First-principles data

Crystal	System	Theory	Remark	Shortest W-Mo distance [Å]	Bader charge of the W solute [e]	Expansion normal to the boundary, relative to the clean one [Å]
W at the Σ3(110) twist GB in bcc Mo	substituting for Mo, 1.19 solute atoms per nm²	r2SCAN	the solute's site lies off the boundary plane	2.71	-0.14	0.00